ScIn [P4/mmm], Zr at the Sc position (ZrSc), on 1 of 16 sublattice sites
functional: r²SCAN+rVV10
substitution energy: 0.29 eV

NbAs2 [C2/m], Cu at the As position (CuAs) (8-fold site), on 1 of 24 sublattice sites
functional: DFT (PBEsol)
substitution energy: 2.57 eV

AgCu19 [P-1], Ni at the Cu position (NiCu) (site 9 of 10), on 1 of 38 sublattice sites
functional: DFT (PBEsol)
substitution energy: -0.01 eV

anhydrite III (CaSO4) [P6422], Se at the S position (SeS), on 1 of 6 sublattice sites
functional: vdW-DF3-opt2
remark: doubtful: it includes the strain energy of another functional's geometry
substitution energy: 3.60 eV

Ge3Si2 [C2/c], Ga substituting for Ge (site 1 of 3), 1 in 18
functional: HSE06 hybrid DFT
remark: doubtful: it includes the strain energy of another functional's geometry
substitution energy: 0.66 eV

ScZrRh2 [P4/mmm], Ti at the Sc position (TiSc), on 1 of 8 sublattice sites
functional: vdW-DF2
substitution energy: 0.89 eV

NaSe2 [I-42d], Bi substituting for Se (4-fold site), 1 in 32
functional: r2SCAN meta-GGA
substitution energy: 1.03 eV

K2TlGaF6 [R-3], Br at the F position (BrF), on 1 of 18 sublattice sites
functional: HSE06 hybrid DFT
substitution energy: 2.31 eV

BaAu3Ge [C2/m], Al substituting for Ge, 1 in 6
functional: DFT (PBEsol)
substitution energy: -0.35 eV

Pb2AsI [R3m], P substituting for As, 1 in 7
functional: r2SCAN meta-GGA
substitution energy: 0.20 eV

AgCuIn2Se4 [I-42m], Sb at the Se position (SbSe), on 1 of 16 sublattice sites
functional: HSE06 hybrid DFT
substitution energy: 1.74 eV

GeSi7 [P2/c], C at the Ge position (CGe), on 1 of 4 sublattice sites
functional: HSE06 hybrid DFT
remark: doubtful: it includes the strain energy of another functional's geometry
substitution energy: 1.24 eV

Ca5Pt2 [P-1], Sc substituting for Ca (10-fold site), 1 in 20
functional: DFT (PBEsol)
substitution energy: 0.24 eV

Cu2CoGeS4 [I-42m], B at the Ge position (BGe), on 1 of 4 sublattice sites
functional: r2SCAN meta-GGA
remark: not the ground state
substitution energy: 0.34 eV

Mg2PtPd [Cmmm], Ni at the Pt position (NiPt), on 1 of 8 sublattice sites
functional: r2SCAN meta-GGA
substitution energy: 1.70 eV

Sc3ZrGe2C2 [P3m1], Ti at the Zr position (TiZr), on 1 of 4 sublattice sites
functional: DFT (PBEsol)
substitution energy: 0.07 eV

MnFePt3Ni3 [P-4m2], Cr at the Mn position (CrMn), on 1 of 4 sublattice sites
functional: r2SCAN meta-GGA
substitution energy: 0.83 eV

Ta2RuPt [I4/mmm], Mo substituting for Ru, 1 in 8
functional: r²SCAN+rVV10
substitution energy: 1.18 eV

antifluorite Mg2C, Sn at the Mg position (SnMg), on 1 of 32 sublattice sites
functional: PET-OMat-S (machine-learned potential)
substitution energy: 2.36 eV

ScZr12Zn3 [P4/mmm], W at the Zr position (WZr) (site 3 of 5), on 1 of 24 sublattice sites
functional: DFT (PBEsol)
substitution energy: 0.98 eV

BaPd2Al9 [P6/mmm], Ni at the Pd position (NiPd), on 1 of 4 sublattice sites
functional: OFR2
remark: doubtful: it includes the strain energy of another functional's geometry
substitution energy: -0.03 eV

SnGe2Si9 [Cm], Ga at the Sn position (GaSn), on 1 of 4 sublattice sites
functional: r2SCAN meta-GGA
substitution energy: -0.08 eV

HfCoAl [P31m], Ru substituting for Co (9-fold site), 1 in 9
functional: DFT (PBEsol)
substitution energy: -0.01 eV

Ga5Al3Te3Se5 [P3m1], Bi at the Se position (BiSe) (site 5 of 5), on 1 of 15 sublattice sites
functional: HSE06+D3(BJ)
remark: doubtful: it includes the strain energy of another functional's geometry
substitution energy: 2.24 eV